DFT results

We ran harmonic transition-state theory on RPBE//rev-vdW-DF2 on the reaction Ru(cymene)(chd)* → Ru(cyclo[C(C(CH3)2)CHCHC(CH3)CHCH])(chd)* + H* on Ru(0001) precovered with 5.7 NH per nm² (1.59 nm² cell, chd: 1,3-cyclohexadiene, cymene: p-cymene) (remark: the barrier may be too high, as the path starts above the reactants' lowest state; may be too fast, as any rise to the separated fragments isn't counted; the reactant is unbound in this method, so this means little) and found that its log₁₀ of the forward rate constant kf (s⁻¹) at 200 °C is -11.6, its log₁₀ of the forward rate constant kf (s⁻¹) at 300 °C is -7.4 and its log₁₀ of the forward rate constant kf (s⁻¹) at 400 °C is -4.4. When the reaction MoO2(acac)2* → MoO(acac)2* + O* on Mo(110) precovered with 9.1 H per nm² (1.75 nm² cell, acac: acetylacetonate) is calculated with harmonic transition-state theory on RPBE//rev-vdW-DF2 (remark: the barrier may be too high, as the path starts above the reactants' lowest state; only an estimate, as no saddle converged; may be too fast, as any rise to the separated fragments isn't counted), the log₁₀ of the forward rate constant kf (s⁻¹) at 200 °C is 4.5, the log₁₀ of the forward rate constant kf (s⁻¹) at 300 °C is 5.9, the log₁₀ of the forward rate constant kf (s⁻¹) at 400 °C is 6.9 and the log10 of the reactive uptake coefficient at 300 °C, excluding site blocking by the layer is 0.0. When the surface reaction SiHCl₂_ads → SiHCl_ads + Cl_ads on single-crystal Rh(111) is calculated with harmonic transition-state theory on optB88-vdW//rev-vdW-DF2 (remark: the same calculation in rev-vdW-DF2 missed its lab check on barriers), the log₁₀ of the forward rate constant kf (s⁻¹) at 200 °C is 11.6, the log₁₀ of the forward rate constant kf (s⁻¹) at 300 °C is 11.7, the log₁₀ of the forward rate constant kf (s⁻¹) at 400 °C is 11.8 and the log10(k_rev/s⁻¹) at 300 °C, per site at unit coverages is 6.8.